DFT results

| crystal | space group | theory | average distance from the Li site to its 4 nearest neighbors [angstrom] |
|---|---|---|---|
| Co1 Li4 S7 Sn2 | C2 | HSE06 | 2.434 |
| Ge1 Hg1 Li2 S3 Se1 | Cm | PBEsol | 2.429 |
| Ga1 Li1 S1 Te1 | Cc | HSE06 | 2.614 |
| Ag1 Li1 S1 Se2 Si1 | P2_1 | HSE06 | 2.539 |